Calculated properties

r²SCAN+rVV10 run on Sb3O2F5 (space group P2/c, monoclinic) finished: avg. Bader vol. (Sb) = 19.7 Å^3, avg. Bader vol. (O) = 13.4 Å^3, avg. Bader vol. (F) = 15.3 Å^3